Calculated properties

Task: estimate the WC result for In4Ga2As5Sb (space group P2).
Answer: calculated gap between filled and empty levels 0.000 eV

Q: What does rVV10 give for a 2D sheet of zirconium(IV) sulfide (ZrS₂) (space group R-3m, rhombohedral) (1L nanosheet)?
A: The cleavage energy is 0.35 J/m2.

Q: What does PBEsol+D3(BJ) give for the Inᵢ[0] defect in ZnInGaSe₃Te (space group P1, triclinic) (cell size N_atoms = 35)?
A: The calculated widest gap near the Fermi level is 0.565 eV and the calculated gap between filled and empty levels is 0.000 eV.

Task: estimate the r2SCAN+D3(BJ) result for the Hg(In) defect (site 4 of 5) in In₇GaP₆Sb₂ (space group Cm, monoclinic) (site fraction 1/14).
Answer: substitution energy 1.42 eV

Task: estimate the r²SCAN result for Ge₃Sn₃Pb₂ (space group C2, monoclinic).
Answer: calculated band gap 0.00 eV

Task: estimate the DD-RSH-CAM result for K₃BiO₄ (space group P-1, triclinic).
Answer: calculated widest gap near the Fermi level 5.026 eV and calculated gap between filled and empty levels 5.026 eV

Task: estimate the PET-OMAD-S (machine-learned potential) result for IrRhGe₄(110) (space group I4₁/amd, tetragonal) (6.2-Å-thick slab).
Answer: surface energy 1.07 J/m2

Task: estimate the r²SCAN result for Ti₂Co₃Al (space group P4/mmm, tetragonal).
Answer: lattice constant a 2.944 Å and lattice constant c 8.796 Å

Q: What does HSE03 give for SrMn2SiGe (space group Cmcm)?
A: The calculated band gap is 0.00 eV.

Q: What does HSE give for In₅GaP₄Sb₂ (space group Cm, monoclinic)?
A: The calculated band gap is 0.47 eV.

Task: estimate the r²SCAN result for ZnGa₂S₂Te₂ (space group P1, triclinic).
Answer: bulk modulus 43 GPa

Task: estimate the DD-RSH-CAM result for the Ga(Pt) defect in cesium tetrachloroplatinate (Cs₂PtCl₄) (space group P4/mmm, tetragonal) (site fraction 1/4).
Answer: calculated gap between filled and empty levels 3.218 eV, net spin moment of the cell 1 μB and largest spin moment on one atom 0.343 μB

Task: estimate the r2SCAN+rVV10 result for NiCuAl₂(110) (space group Fm-3m, cubic) (4.1-Å-thick slab).
Answer: surface energy 1.65 J/m2

Task: estimate the HSE result for the Pd(Ca) defect in calcium fluoride (CaF₂) (space group Fm-3m, cubic) (site fraction 1/8) (remark: doubtful: it includes the strain energy of another functional's geometry).
Answer: substitution energy 8.60 eV

Task: estimate the HSE result for TaTi₂W₄Cr (space group C2/m, monoclinic).
Answer: calculated band gap 0.00 eV

Q: What does GGA-PBEsol give for CoNiSnSb (space group Pmma, orthorhombic)?
A: The transverse speed of sound in a polycrystal is 2.708 km/s and the elastic Debye temperature is 353.4 K.